{"compound": "praseodymium scandate (PrScO3)", "space_group": "Pnma", "method": "DFT-r2SCAN", "scandium electric field gradient (Vzz) [×10²¹ V/m²]": -0.74, "EFG asymmetry (Sc)": 0.87, "modulus of the scandium nuclear quadrupole coupling e²Qq/h [MHz]": 3.94, "highest Sc NQR frequency [MHz]": 0.776}
{"compound": "Os4 Ta1 Ti5", "space_group": "P4/mmm", "method": "DFT-r2SCAN", "tantalum electric field gradient (Vzz) [×10²¹ V/m²]": 6.47, "EFG asymmetry (Ta)": 0.00, "modulus of the tantalum nuclear quadrupole coupling e²Qq/h [MHz]": 496, "highest Ta NQR frequency [MHz]": 106}
{"compound": "Lu2Ni3B6", "space_group": "Cmmm", "method": "DFT-r2SCAN", "lutetium electric field gradient (Vzz) [×10²¹ V/m²]": -7.18, "EFG asymmetry (Lu)": 1, "modulus of the lutetium nuclear quadrupole coupling e²Qq/h [MHz]": 606, "highest Lu NQR frequency [MHz]": 116}
{"compound": "C3 P3 Ti4 W2", "space_group": "C2/c", "method": "DFT-r2SCAN", "tungsten electric field gradient (Vzz) [×10²¹ V/m²]": 5.46, "EFG asymmetry (W)": 0.67}